Computed values

Within r²SCAN, AgCaGa₂Zn₂ (space group P3̄m1) is found to have a shear modulus of 34.3 GPa, a Young's modulus of 87.2 GPa, a Poisson ratio of 0.27, a density of 6.14 g/cm³, a hydrostatic bulk modulus of 60.9 GPa and a universal anisotropy index of 0.59.